Formula & Case & Method & Remark & Partial charge of the attacked aluminum from Bader analysis [e] & Bader charge of the leaving oxygen [e] \\
\hline
Al2O3 with an amorphous structure & reaction Al-O + H2 → Al-H + H-O of one molecule with one Al-O bond, at one 1.72 Å bond picked for a low transition state, with the attacked Al bonded to 4 O, and the leaving O to 3 Al at angles of 127° and 148° to the bond, before the molecule comes & r2SCAN+rVV10 & a learned potential made the glass & 2.48 & -1.66 \\